At the SCAN level, a (10-10)-oriented surface of trigonal Ir1 Na1 S2 (P-3m1, trigonal) (9.4 Å thin film) shows an electron affinity χ of 4.4 eV.
According to DFT-r2SCAN, a vanadium atom occupying a Ni lattice site in CuAl2-type Ta<sub>2</sub>Ni (I4/mcm, tetragonal) (substitution level 1/8) has a density of states within about 0.4 eV of the Fermi energy of 0.874 states/eV per atom.
According to vdW-DF3-opt1, tetragonal Cd1 Cu1 In1 S4 Zn1 (I-4, tetragonal) has an atomic volume of 21 Å3/atom.
At the DFT-HSE06 level, the (10-11) surface of Nb6Ru7 (R-3m) (4.4 Å film) shows a work function φ of 4.0 eV.
At the PET-OMat-S (machine-learned potential) level, orthorhombic Al8 Co2 Ir1 Ni4 Ru1 (Fmm2, orthorhombic) shows a G<sub>VRH</sub> of 53.10 GPa, a Hill-averaged Young's modulus of 144.5 GPa, a maximum zone-centre phonon frequency ω<sub>max</sub> of the modelled cell of 391.9 cm⁻¹, an E<sub>mix</sub> (ref. RuCoNi<sub>2</sub>Al<sub>4</sub> and IrCoNi<sub>2</sub>Al<sub>4</sub>, both Pmm2) of -3.347 meV atom⁻¹, a polycrystalline Poisson's ratio ν (Hill average) of 0.360 and a longitudinal acoustic velocity (polycrystalline average) of 5.809 km/s.
At the vdW-DF2 level, the neutral V<sub>Y</sub> defect in rhombohedral Cu1 Rh3 Y2 (R-3m, rhombohedral) (24-atom supercell, referenced to the pure elements) (remark: doubtful: it includes the strain energy of another functional's geometry) shows a formation energy of 0.7 eV.
According to DFT-HSE06, a (100)-oriented surface of tetragonal Ca1 Cl2 I2 Rb2 (I4/mmm, tetragonal) (5.3 Å thin film) has an ionisation energy of 6.5 eV.
According to DFT-r2SCAN, a (110)-oriented surface of tetragonal Ag1 Al3 Cu1 (I4mm, tetragonal) (7.9 Å thin film) has a work function φ of 4.4 eV.